DFT results

fluorinated α-Al2O3(0001), with 15.3 F per nm², reaction Al(dmae)2* + F* → Al vacancy + AlF(dmae)2(g) (dmae = 2-dimethylaminoethoxide) at a top Al atom (originally bonded to 3 O and 3 F), 1.37 nm² cell; RPBE//r2SCAN+rVV10 (remark: not checked against measurements; a state may be metastable); desorption energy of the etch product -0.04 eV
amorphous HfO₂ with 6.7 F/nm², reaction HfI4* → Hf vacancy + HfI4(g) at a top Hf atom (originally bonded to 5 F and 1 O), 1.19 nm² cell; HSE06-D3(BJ)//r2SCAN+rVV10 (remark: not checked against measurements; a state may be metastable; one patch of a glass that a learned potential made; the surface is metastable, as it has a lower form); desorption energy of the etch product 4.51 eV